Compound  Symmetry  System  Functional  Remark  Result
hexagonal Al$_5$Mo  P6$_3$22, no. 182  r²SCAN geometry  r2SCAN + Boltzmann transport with a constant relaxation time  this method missed its lab check on Hall coefficients for a constant mean free path; a component's sign depends on the scattering that is assumed  ordinary Hall coefficient R$_0$ at 295 K in a weak field parallel to a (negative for electron-like carriers) -4.00 ×10⁻¹⁰ m³/C; ordinary Hall resistivity per unit field ρ$_H$/B at 295 K for weak B along c (negative for electron-like conduction) -1.93 ×10⁻¹⁰ m³/C; low-field ordinary Hall constant at 295 K, averaged over field directions (positive if hole-like) -3.31 ×10⁻¹⁰ m³/C
t-HfO$_2$:Y (P42/nmc) with 6.25% Y on the cation sublattice and 1.56% charge-compensating V_O on the O sublattice  -  Hf$_{30}$Y$_2$O$_{63}$ SQS supercell, one configuration, matched to the polar phase's (111) plane at -1% biaxial strain, own lowest-energy orientation  GGA-PBEsol  the same calculation in r2SCAN+rVV10 missed its lab check; the tetragonal cell is distorted, and is tetragonal only on average  direction-averaged clamped-strain static permittivity 30.8; static relative permittivity perpendicular to the film plane, strain held fixed, 4-fold axis inclined about 55° to the normal 30.4; smallest principal static relative permittivity, strain-clamped 21.7; intermediate principal value of the clamped static dielectric tensor 32.7; largest eigenvalue of the static dielectric tensor at fixed strain 38.1
nonpolar o-phase (Pbcn) HfO$_2$ (001) film with 6 layers of metal ions and vacuum on both sides  -  clean slab, indexed to a 4.9 × 5.7 × 5.2 Å bulk cell  HSE06 on r2SCAN+rVV10 geometries  this method missed its lab check; the k-mesh can miss a band edge  depth of the bulk valence band maximum below the average of the two surface vacuum levels 8.41 eV
second intermediate in the aqueous cleavage of the Si-O bond of Si(OSiH3)2(OH)-OSiH3 (a cluster model of SiO2) by HF with acetic acid  -  3 further explicit waters, etchant at 1 mol/L, its parts already together, associative path; at this point: adduct  ωB97M-V/SMD//B3LYP-D4  -  Si-O WBO (bond to leaving group) 0.41; net atomic charge of the silicon centre from intrinsic atomic orbitals 1.92 e; partial charge on the leaving oxygen from intrinsic atomic orbital analysis -0.85 e; WBI of the newly formed Si–F bond 0.51
AlF$_2$I* → AlFI* + F* on the Al-terminated Al$_3$Ti(110) surface  -  -  optB88-vdW//rev-vdW-DF2  this method puts whole depositions too far uphill  ΔE of reaction with adsorbates at infinite separation 0.50 eV
gas-phase dissociation Si(nPr)F2 → Si(nPr)F + F  -  -  CCSD(T)//ωB97X-D3(BJ)  not checked against measurements  BDE(0 K) 5.18 eV
alpha-Ga2O3  R-3c  As on Ga's site, neutral, 1e20 defects/cm³, averaged over directions  r2SCAN + T-matrix and Boltzmann transport  this method missed its lab check; may not be converged in the phonon mesh  phonon thermal conductivity at 300 K with the defect's mass mismatch but unchanged force constants 16.3 W/(m·K); κ$_{lat}$ at 300 K with the defect modeled as a pure force-constant perturbation 14.1 W/(m·K)
gaseous BBr2I⁻  -  doublet, anion of: dibromoiodoborane  ωB97X-D3(BJ)  -  ZPE correction 0.126 eV
gas-phase ligand-exchange reaction WOCl$_4$ + AlH$_3$ → WH(O)Cl$_3$ + AlH$_2$Cl  -  -  transition-state theory with Eckart tunneling on ωB97M-V//ωB97X-D3(BJ) (ωB97X-V for some structures)  not checked against measurements; in ωB97M-V at 300 °C it's limited by collisions, so only an upper bound; overstated, as the saddle lies below the reactants  log10 k$_{HPL}$ at 100 °C (k in cm³/molecule/s) -9.4; log10 k$_{HPL}$ at 200 °C (k in cm³/molecule/s) -9.3; log10 k$_{HPL}$ at 300 °C (k in cm³/molecule/s) -9.3; log10 k$_{HPL}$ at 400 °C (k in cm³/molecule/s) -9.3
O$_3$ adsorbed at the bare (10$\bar{1}$0) facet of GaN  -  molecular adsorption, coverage 1.01 nm⁻²  r2SCAN+rVV10  at best metastable, as a reacted form is lower in r2SCAN+rVV10  E$_{def}$(surface) 0.74 eV; E(adsorbate in adsorbed geometry) − E(relaxed free adsorbate) 1.50 eV; interaction energy of the strained adsorbate and surface in the distortion/interaction analysis -4.93 eV; nonlocal dispersion component of E$_{ads}$ -0.20 eV; zero-point energy change upon adsorption (ΔZPE) 0.05 eV; highest harmonic wavenumber of the adsorbate 914 cm⁻¹
gas-phase ion-pair formation e⁻ + SeMe(CF3) → SeMe⁺ + CF3⁻ + e⁻  -  -  r2SCAN-D4//ωB97X-D3(BJ)  not checked against measurements  thermochemical reaction threshold ΔE(0 K) 9.92 eV
H interstitial in 5:1:6 (In:Ga:Zn) amorphous In-Ga-Zn oxide  -  independent structural model 6 with 162 atoms  DD-PBE0  a learned potential made the glass; not checked against measurements  thermodynamic transition level (+1/-1) below E$_C$ (most favorable site per charge state, only hydride configurations at q = -1) -0.62 eV; +1/-1 transition level depth below the conduction band edge, from the global-minimum site of each charge state -0.43 eV
pair of neutral Cr and Hf atoms in vacuum  -  ΔE = E$_{pair}$ − ΣE_atom, lowest electronic state identified  scalar-relativistic MP2  not checked against measurements  pair potential V(r) at r = 0.35 Å 6363.8 eV; pair potential V(r) at r = 0.4 Å 4312.0 eV; pair potential V(r) at r = 0.45 Å 2986.5 eV; pair potential V(r) at r = 0.5 Å 2123.5 eV; pair potential V(r) at r = 0.6 Å 1140.8 eV; pair potential V(r) at r = 0.7 Å 631.1 eV
gas-phase ligand exchange TiCpCl3 + BH3 → TiHCpCl2 + BH2Cl  -  -  collision-limit rate theory on ωB97M-V//ωB97X-D3(BJ)  not checked against measurements; no saddle was found, and the real rate may be far lower  log10 of an upper bound on the high-pressure-limit rate coefficient in cm³ molecule⁻¹ s⁻¹ at 100 °C -15.1; log10 of an upper bound on the high-pressure-limit rate coefficient in cm³ molecule⁻¹ s⁻¹ at 200 °C -13.8; log10 of an upper bound on the high-pressure-limit rate coefficient in cm³ molecule⁻¹ s⁻¹ at 300 °C -13.0; log10 of an upper bound on the high-pressure-limit rate coefficient in cm³ molecule⁻¹ s⁻¹ at 400 °C -12.4
amorphous InGaZnO4 (cooled at 270 K/ps)  -  In atom (neighbours O at 2.10, 2.15, 2.21, 2.26 and 2.29 Å; H at 1.85 Å; nearest metal In at 3.07 Å; 1.85 Å from the defect) at interstitial H (charge -1; as H on metal; nearest metals In at 1.8 Å, In at 1.9 Å, In at 2.6 Å, Zn at 3.2 Å and In at 3.6 Å)  LAK on r2SCAN geometries  such values missed their lab check, which had only other elements; a learned potential made the glass; usually not the lowest form at this charge  ¹¹⁵In C_Q 160 MHz; asymmetry parameter of the nuclear quadrupole interaction 0.73
amorphous In-Ga-O with In:Ga = 1:2  -  O atom (bonded to 2 In and 1 Ga; to 3 In and 1 Ga without the defect; 3.11 Å from the defect) at interstitial H (charge -1; as a hydroxyl; nearest metals In at 2.6 Å, In at 2.8 Å, Ga at 2.9 Å, Ga at 3.0 Å and Ga at 3.4 Å)  LAK on r2SCAN geometries  such values missed their lab check; a learned potential made the glass; metals trap two of the electrons, and in HSE06 such forms are almost never as stable as charge +1; the sign means little, as η is near 1  ¹⁷O NMR quadrupolar coupling parameter C_Q -3.48 MHz